First-principles data

Ta4NbWC2N4 [Imm2]
functional: DFT-r2SCAN
remark: doubtful: it includes the strain energy of another functional's geometry
energy of mixing from Ta2NbCN2 and Ta2WCN2 in the Amm2 structure: -17.41 meV/atom